monoclinic BiCuO3 [P21/c], (001) surface plane, 16.7 Å thick layer by r²SCAN -> surface energy γ 0.37 J m⁻²
WMo3S3Se5 [Pm] by evGW@r2SCAN -> calculated largest spacing between adjacent energy levels near the Fermi level 1.321 eV, calculated HOMO-LUMO gap 1.321 eV
hexagonal Mn3Nb2Ge [P63/mmc] by PBEsol -> formation energy from the elements -0.33 eV atom⁻¹
cubic strontium indium oxide (SrIn2O4) [Fd-3m], substitutional S on the O site (S_{O}), on 1 of 16 sublattice sites by HSE06 (remark: doubtful: it includes the strain energy of another functional's geometry) -> substitution energy 2.14 eV
monoclinic Y6AsSe5 [C2/m] by LDA -> DOS near EF (about ±0.4 eV) 0.453 states/eV per atom
hexagonal Cu4Ti3Ge2 [P-62m], (10-10) surface plane, 10.6 Å thick layer by HSE06 -> DOS near EF (about ±0.2 eV) 0.362 states/eV per atom
stannite SnHgCu2Se4 [I-42m], substitutional Be on the Sn site (Be_{Sn}), on 1 of 4 sublattice sites by PBEsol (remark: doubtful: the moment doesn't fit the electron count, so bands are partly filled on this k-mesh) -> total spin magnetic moment of the cell 0.517 μ_B, largest atomic spin magnetic moment 0.025 μ_B
BaIrAs2 [Cmcm], (001) surface, 4.5 Å film by PET-OMAD-S (machine-learned potential) -> surface energy γ 0.58 J m⁻²
trigonal Cr2Ti4C3N3 [P3m1], substitutional Si on the C site (Si_{C}) (site 3 of 3), on 1 of 12 sublattice sites by PBEsol+DMFT -> maximum long-time d-shell magnetic moment in the paramagnetic phase 2.317 μ_B, largest unscreened (instantaneous) d-shell local moment 2.781 μ_B
trigonal MnBaP2Se8 [P-3], (10-10) surface plane, 15.8 Å thick layer by HSE06 -> largest atomic spin magnetic moment 3.889 μ_B
monoclinic ordered La3AsSe0.5S1.5 [C2/m], neutral S vacancy (V_{S}) (site 1 of 2), supercell of 36 atoms by MS-PBEl -> DOS near EF (about ±0.4 eV) 0.483 states/eV per atom
tetrataenite (NiFe) by PBEsol (remark: doubtful) -> spin polarization near the Fermi level -23.47 %